Computed values

We ran DD-PBE0 on HSE06 geometries on F on N's site next to Fe on Ga's site in wurtzite GaN (P63mc) (charge +1, spin 2, about Cs symmetry, nucleus: Ga with 4 N at 1.91 to 1.95 Å, 3.31 Å from the atom with the most spin) and found that its ⁶⁹Ga quadrupole coupling constant is -9.16 MHz and its atomic spin population (Voronoi partitioning) is 0.009 electrons. We ran optB86b-vdW on r2SCAN geometries on Sn diffusing by the vacancy mechanism in palladium silicide (Pd₂Si) (P-62m) (substitutional on the Pd site, paired with V_Pd) (remark: not checked against measurements; an upper bound; activation energies built on it missed their lab check) and found that its Em in the (001) plane is 1.36 eV and its E_saddle,max (solute hops) − E_min (solute–vacancy pair) is 0.41 eV. When Zr in place of one Rh atom 4.5 Å below the stepped Rh(211) surface is calculated with BEEF-vdW on rescaled rev-vdW-DF2 geometries (remark: the same calculation in rev-vdW-DF2 missed its lab check on pure metals), the E_sub (Zr replacing Rh, solid Zr and Rh as references) is -2.03 eV. When Ge on Si's site next to a vacancy of Si in 4H-SiC (P63mc) (on the quasi-cubic site of Si and the quasi-cubic site of Si, net spin 2 μB at charge -2 and 1 μB at charge -3) is calculated with r2SCAN (remark: the spin is unsure; the pair isn't bound at some charges), the mass-weighted displacement ΔQ between charge states -2 and -3 is 0.66 amu^½ Å and the largest shift in atomic position between the relaxed -2 and -3 charge states is 0.06 Å. We ran r2SCAN on an As dangling bond (backed by one Al, one Ga and one In) with added Cl near the interface of Al₂O₃ on As-terminated In₀.₅Ga₀.₅As(001) (interface 1 (Al₂O₃ on the upper As-terminated In₀.₅Ga₀.₅As(001) face), 1.1 Å into the In₀.₅Ga₀.₅As) (remark: one site in one model; the site was built around H, so may be tight; a lower structure may be missing; the passivant doesn't stay bonded at the defect; the defect moves or rebonds away from this site; not checked against measurements) and found that its Eb(Cl) at constant q = 0 (vs. free Cl atom, Eb > 0 means bound) is 3.69 eV, its binding energy with respect to free atomic chlorine (positive if favorable) for a Fermi level at the In₀.₅Ga₀.₅As valence band edge is 3.41 eV, its binding energy relative to an isolated Cl atom with the Fermi level at midgap of In₀.₅Ga₀.₅As (positive = bound) is 3.50 eV and its Eb vs. free Cl atom (EF = Ec of In₀.₅Ga₀.₅As, > 0 if bound) is 3.60 eV. We ran DD-PBE0 on HSE06 geometries on an Ag_Sn center in rutile tin dioxide (P4₂/mnm) (charge -1, spin 1, about D2h symmetry, nucleus: Ag with 6 O at 2.12 to 2.14 Å, part of the defect and with the most spin) and found that its atomic spin population (Voronoi partitioning) is 0.890 electrons. We ran r2SCAN on r2SCAN+rVV10 geometries on one H2O molecule in TiO₂ glass (at one cell's bottleneck, in a ring of 7 Ti and 7 O atoms, centred 1.6 Å from the nearest atom of the undisturbed glass, closest contact H to O 1.48 Å) (remark: not checked against measurements; a learned potential made the glass; bonds of the glass change; for the intact gas, which may also react with the glass; a lower path may be missing) and found that its permeation energy barrier ΔE_perm (top of the easiest pathway through the glass, with the free gas as zero) is 1.81 eV and its diffusion barrier (highest point on the lowest-barrier path through the glass, relative to the lowest-energy site) is 2.24 eV. We ran DD-r2SCAN on a Mo_Al center in aluminum nitride (AlN) (spin-polarized, total moment 0 μB at charge state +3 and 1 μB at charge state +2) (remark: such values missed their lab check) and found that its vertical transition energy for radiative electron capture, initial charge state +3 is 4.48 eV, its vertical electron photoionization energy of the defect in charge state +2 is 6.11 eV, its vertical transition energy for radiative hole capture, initial charge state +2 is 0.53 eV and its vertical valence-band-to-defect transition energy, initial charge +3 is 2.17 eV. We ran rev-vdW-DF2 on the band of the rock of CH3 bonded to N (the 2nd highest in wavenumber of 3 such; 3 modes per cell) at the reacting site after the step O-H* + HfCp(NMe2)3 → O-Hf(NMe2)3* + CpH on OH-terminated α-cristobalite SiO₂(101) with 4.9 single Si-OH groups per nm² (cell area 1.6 nm²) (remark: not checked against measurements; the product may have lower forms) and found that its infrared intensity per cell for polarization perpendicular to the surface is 3.9 km/mol. We ran PBE0-D3(BJ)//ωB97X-D3(BJ) on gaseous W(CO)4(thf) (name: tetracarbonyl(tetrahydrofuran)tungsten) (remark: not checked against measurements) and found that its IE_v is 7.29 eV, its AIE is 7.12 eV, its vertical EA is 0.79 eV, its adiabatic electron affinity is 1.15 eV and its vertical photodetachment energy of the anion is 1.61 eV. When gaseous ScCl2(NMe2)⁻ (doublet, anion of: dichloro(dimethylamido)scandium) is calculated with ωB97X-D3(BJ), the zero point energy (ZPE) is 2.246 eV. When the reaction InMe2* → InMe* + Me* (further dissociation; following InMe3 → InMe2* + Me*; the grafted In is bonded to two O of the surface) on bare HfO₂(-111) (monoclinic) (1.31 nm² supercell) is calculated with r2SCAN+rVV10, the dipole change Δp along the outward normal, adsorbed products vs. surface before the step is 0.40 e Å. We ran rev-vdW-DF2 on the surface step Al(C₂H₅)₃(ads) → Al(C₂H₅)₂(ads) + C₂H₅(ads) on Al/Rh-terminated RhAl(110) with a preadsorbed PF₃ coverage of 3.0 nm⁻² (surface cell area 1.01 nm²) (remark: this method missed its lab check on clean surfaces' barriers; a bond is so stretched that an adsorbate may be little more than its pieces; the layer rearranges into a higher form than its reference, and a lower one may exist; an adsorbed state may be short-lived; it may split as it lands) and found that its activation barrier relative to the adsorbed reactant is 0.22 eV. We ran rev-vdW-DF2 on Si/Ti-terminated TiSi(210) with S at the transition state for inward diffusion (axes b < c < a, 1.0 S atoms/nm², between its most stable site on the surface and that up to 2.15 Å deep) (remark: the saddle leads to a state with a displaced host atom) and found that its largest host-lattice atomic displacement u_max is 1.30 Å and its energy cost of distorting the host lattice is 2.67 eV. When the band of the bend of SiH bonded to three Si (4 modes per cell) beside the reacting site before the step AsH3(g) → AsH2* + H* (at two bonded surface atoms (bare Ge and bare Ge)) on otherwise H-covered Si(110) (1.3 nm² cell) is calculated with rev-vdW-DF2, the intensity-weighted band center in the harmonic approximation is 603 cm-1. We ran r2SCAN on an O atom (neighbours Ga at 1.84 Å (which has 4 O), Ga at 1.88 Å (3 O), Ga at 2.12 Å (5 O); 2.75 Å from the defect) at an O vacancy with one H 2.2 Å away (charge 0; as H on metal; the missing O was bonded to 3 Ga; the metals nearest to the vacant site are Ga at 1.6 Å, Ga at 1.7 Å, Ga at 2.4 Å, Ga at 3.7 Å and Ga at 3.7 Å) in amorphous multicomponent oxide with In, Ga and Zn cations in a mole ratio of 1:4:1 (remark: not checked against measurements; a learned potential made the glass; this form is never the stable one in HSE06) and found that its ¹⁷O Fermi contact term is -32.9 MHz, its smallest-magnitude principal value of the ¹⁷O hyperfine tensor is -22.9 MHz, its ¹⁷O hyperfine tensor eigenvalue of second-largest magnitude is -23.1 MHz and its largest-magnitude ¹⁷O A-tensor principal component is -52.6 MHz. When a Pd_Mg center in magnesium oxide (MgO) (charge -1, spin 1/2, about D4h symmetry, nucleus: Pd with 6 O at 2.24 to 2.38 Å, part of the defect and with the most spin) is calculated with DD-PBE0 on HSE06 geometries, the atomic spin population (Voronoi partitioning) is 0.800 electrons. When the reaction Ru(EtCp)(dmpd)* + O* → Ru(CH3C(CH)CHC(CH2)CH3)(EtCp)* + OH* on Ru(10-15) precovered with 5.9 O per nm² (1.69 nm² cell, dmpd: 2,4-dimethylpentadienyl) is calculated with r2SCAN+rVV10//rev-vdW-DF2 (remark: the same calculation in rev-vdW-DF2 missed its lab check on clean surfaces' barriers; the layer rearranges into a higher form than its reference, and a lower one may exist; the barrier may be far too high, as the path may not begin at the reactant's lowest pose; the search may have missed a lower arrangement of the layer), the activation barrier with respect to the separately adsorbed reactants is 1.80 eV. We ran ωB97X-D3(BJ) on the homogeneous gas-phase protolytic reaction between SiF₃CH₃ and HF producing SiF₄ and CH₄ and found that its newly formed Si–F bond distance in product 1 is 1.57 Å, its Mayer's bond order for the new silicon-fluorine bond in the first-listed product is 1.20, its Hirshfeld stockholder charge on the first product's silicon atom is 0.69 e, its H-C bond length in the second product (bond formed by the reaction) is 1.10 Å and its second-product Mayer bond order for the newly created H–C bond is 1.00. When C adatom over second-layer C, dangling bond backed by three Si, near the SiO₂ interface on polar 4H-SiC (0.5 Å into the amorphous SiO2 from interface 1, the Si face, (0001), of 4H-SiC against SiO2, total charge +1, reaction: among the atoms of C-H + H in a bond of the channel, a step that breaks C-H, Si-C and Si-H and forms C-Si and C-H) is calculated with r2SCAN + harmonic transition-state theory (remark: one path at one site in one model; a more direct path may be much lower; only H's modes are counted; no tunnelling; the same calculation in HSE06 missed its lab check), the hydrogen/deuterium rate ratio of the forward reaction at 125 °C is 2.7, the hydrogen/deuterium rate ratio of the forward reaction at 400 °C is 1.9, the KIE (kH/kD) of the reverse reaction at 125 °C is 3.5 and the KIE (kH/kD) of the reverse reaction at 400 °C is 2.2. We ran r2SCAN on O on S's site in Zn4SeS3 (P-43m) (an ordered alloy) and found that its oxygen Bader net charge at a total defect charge of 0 is -1.26 e. We ran PBEsol on monolayer MoTe₂ with an adsorbed Mn_3 cluster (lowest-energy structure found, unreacted with the surface) (remark: the same calculation in r2SCAN+rVV10 missed its lab check; an atom lies within the surface; rests on an intact structure that is metastable against reacting with the surface) and found that its binding energy per atom relative to free atoms (positive = bound) is 2.33 eV. When WOF₄* on Si-terminated tetragonal WSi₂(112) with I* preadsorbed at 5.6 nm⁻² (surface cell area 1.24 nm²) is calculated with optB88-vdW//rev-vdW-DF2 (remark: the same calculation in rev-vdW-DF2 missed its lab check on clean surfaces; the surface itself rearranges; the layer has a lower arrangement that the search missed; may include a further rebuilding of the surface; it binds differently on the clean surface), the adsorption energy difference from the bare surface (positive if weaker) is 0.13 eV. When the etch step (*GeH)(*Si)2Si(OH) + H2O(g) + H2O(g) → (*Si)2Si(OH)2 + *GeH2 + H2O(g) (H2O breaking the Si-Ge dimer bond, with a second H2O as the proton's relay) on Si0.5Ge0.5(100), with OH on each dimer's Si and H on its Ge, on alternate sides of the row (at the Si that starts bonded to O at 1.66, Si at 2.35, Si at 2.36 and Ge at 2.47 Å, whose 2.47 Å bond breaks, 1.22 nm² cell) is calculated with r2SCAN+rVV10 (remark: this method missed its lab check on barriers; one random arrangement of the alloy), the barrier height ΔE‡ above the adsorbed pre-reaction complex is 1.12 eV, the transition-state energy relative to the separated reactants is -0.23 eV and the transition-state energy relative to the adsorbed products is 1.21 eV. When Na-doped polar orthorhombic HfO₂ (Pca2₁) with Na on 6.25% of cation sites and charge-compensating vacancies on 4.69% of O sites (cell and ions relaxed to zero stress, single Hf₃₀Na₂O₆₁ SQS cell) is calculated with HSE06 on r2SCAN+rVV10 geometries (remark: not checked against measurements), the calculated band gap (counting any defect levels) is 5.56 eV. We ran optB86b-vdW on r2SCAN geometries on Ca diffusing by the vacancy mechanism in vanadium nitride (VN) (P-6m2) (on the V sublattice, in a pair with one V vacancy) (remark: the same calculation in r2SCAN missed its lab check; a structure wasn't relaxed in its final electronic state) and found that its activation energy of diffusion at a fixed vacancy concentration is 1.77 eV. We ran r2SCAN+rVV10 on polar orthorhombic (Pca21) Hf₀.₅Zr₀.₅O₂ with Se on 1.56% of the anion sites (zero pressure, single Hf₁₆Zr₁₆O₆₃Se SQS realization, lowest switching path found with all atoms free to move independently, 32 f.u.) (remark: not checked against measurements) and found that its barrier height for polarization switching is 47.1 meV per formula unit. When the Mg_Al-Cl_O complex in α-alumina (charge +1, spin 1/2, about C1 symmetry, nucleus: O with 3 Al at 1.86 to 2.02 Å, with the most spin) is calculated with PBEsol on HSE06 geometries (remark: this charge is never the stable one), the ¹⁷O isotropic hyperfine coupling constant is -26.6 MHz, the anisotropic ¹⁷O hyperfine coupling constant b (A∥ = a + 2b) is -76.3 MHz, the oxygen-17 quadrupole coupling constant (QCC) is -6.88 MHz and the atomic spin population (Voronoi partitioning) is 0.491 electrons. When the Al-adatom defect on free-standing monolayer GeSe in the puckered phase is calculated with r2SCAN+rVV10 (remark: the same atoms are lower as another defect; not checked against measurements), the binding energy of the free neutral atom to the sheet (positive if bound) is 2.01 eV. When GaN:Zr (P63mc, [Zr] = 1.2×10²¹ cm⁻³, 2.78% of Ga sites) (neutral dopants on a regular lattice, r2SCAN cell of the dopant-free crystal, SOC off) is calculated with HSE06 on r2SCAN geometries (remark: not checked against measurements), the mean energy of the lowest Zr d level in the conduction band above the valence band edge is 5.13 eV, the low-energy edge of the lowest zirconium d level in the conduction band above the valence-band edge is 4.93 eV, the upper edge of the lowest Zr d resonance inside the conduction band, referenced to the VBM is 5.41 eV, the occupation of the lowest Zr d level in the conduction band is 0.0 % and the PDOS weight on Zr of the lowest Zr-d conduction-band level is 52 %. When a metal with a share of the trapped electrons at an O vacancy holding one H (charge -1; with two electrons trapped on metals) in amorphous In-Zn oxide (In:Zn = 1:2) is calculated with r2SCAN (remark: such values missed their lab check, which had only other elements; a learned potential made the glass; most sites may ionize in a larger cell; some sites include a lasting rearrangement of the glass; most sites are probably less stable than at charge +1), the site-averaged magnitude of C_Q for ¹¹⁵In (21 sites with In in that position) is 258 MHz, the min. absolute ¹¹⁵In QCC (C_Q, 21 In sites) is 156 MHz, the highest absolute value of C_Q(¹¹⁵In) across 21 sites occupied by indium is 418 MHz, the standard deviation (1σ) of the magnitude of the ¹¹⁵In quadrupolar coupling constant C_Q over 21 In sites is 63 MHz, the mean abs(C_Q) of ¹¹⁵In bonded to 3 O (6 sites) is 303 MHz and the mean abs(C_Q) of ¹¹⁵In bonded to 4 O (10 sites) is 232 MHz. When an O atom (bonded to 4 In; 2.75 Å from the defect) at an O vacancy holding one H (charge +1; as H on metal; the missing O was bonded to 4 In; nearest metals In at 2.0 Å, In at 2.0 Å, In at 2.3 Å, In at 3.6 Å and In at 3.6 Å) in amorphous multicomponent oxide with In, Ga and Zn cations in a mole ratio of 5:1:3 is calculated with r2SCAN (remark: such values missed their lab check; a learned potential made the glass), the ¹⁷O quadrupolar coupling constant C_Q is 2.21 MHz and the electric-field-gradient (EFG) asymmetry η is 0.47.